At the r²SCAN level, Ge7Pd6Pt2Si (space group Cm) shows an average nearest-neighbor distance around Si (CN = 8) of 2.625 Å and an average nearest-neighbor distance around Ge (CN = 8) of 2.679 Å.
According to GGA-PBEsol, Al2CoNi4Si3 (space group Amm2) has an average nearest-neighbor distance around Si (CN = 8) of 2.415 Å.